According to PBEsol, YTaGe in P4/nmm has a density ρ of 9.24 g/cm³, a formation energy with respect to competing phases of 0 meV per atom and a DOS(E$_F$) of 0.55 per eV per atom.

According to r²SCAN, Sr$_2$Pd$_3$Tl$_5$ in Cmc2$_1$ has a density ρ of 10.17 g/cm³, a formation energy with respect to competing phases of 11 meV per atom, an atomization energy per atom of 3.06 eV per atom and a DOS(E$_F$) of 0.51 per eV per atom.